Computed values

| Formula | Space group | Theory | Result | observed |
|---|---|---|---|---|
| Hg2Yb | P6/mmm | DFT-r2SCAN | absorption of a small sphere in water (400 to 700 nm) 27 μm²/μm³; absorption of a small sphere in water (700 to 1350 nm) 3.7 μm²/μm³ | - |
| Au5RhSc6 | Cmmm | DFT-r2SCAN | reflectance (450 nm) 29 %; reflectance (550 nm) 29 %; reflectance (633 nm) 51 %; reflectance (650 nm) 54 % | - |
| PtRhV | Cmcm | DFT-r2SCAN | mean Bader basin volume (V) 9.2 Å³; mean Bader basin volume (Rh) 14.8 Å³; mean Bader basin volume (Pt) 17.6 Å³ | - |
| AlMgLa | Imma | DFT-r2SCAN | elastic constant (C44) 31.5 GPa; elastic constant (C55) 36.2 GPa; elastic constant (C66) 32.8 GPa | - |
| InSbS2 | R-3m | r2SCAN+rVV10 | states at the Fermi level per eV per atom of its element (In 5s) 0.014; states at the Fermi level per eV per atom of its element (In 5p) 0.009; states at the Fermi level per eV per atom of its element (Sb 5s) 0.022; states at the Fermi level per eV per atom of its element (Sb 5p) 0.48; states at the Fermi level per eV per atom of its element (S 3p) 0.023 | - |
| HgCuSBr | Pmma | r2SCAN+rVV10 | density 6.65 g/cm³ | HgCuSBr (orthorhombic): density = 6.57 g/cm³ (298 K) |
| CoRbCsBr4 | P2_1/m | r2SCAN+U+rVV10 | energy of formation -1.5 eV/atom | - |
| RbCr(C2O4)2·2H2O | C2/m | r2SCAN+U | field gradient Vzz (Rb) 2.80 ×10²¹ V/m²; field gradient's asymmetry (Rb) 0.10; quadrupole coupling size (Rb) 9.03 MHz; highest NQR line (Rb) 4.52 MHz; field gradient Vzz (Cr) -2.45 ×10²¹ V/m²; field gradient's asymmetry (Cr) 0.04 | - |